formula & symmetry & method & result \\
\hline
MgCd$_{2}$Sc$_{6}$In$_{3}$ & C2/m & r2SCAN & mean distance from Mg to its 12 nearest neighbours 3.214 Å; mean distance from Cd to its 12 nearest neighbours 3.208 Å \\
Sc8LiMg3 & Cm & r2SCAN & mean distance from Mg to its 12 nearest neighbours 3.214 Å; mean distance from Li to its 12 nearest neighbours 3.216 Å \\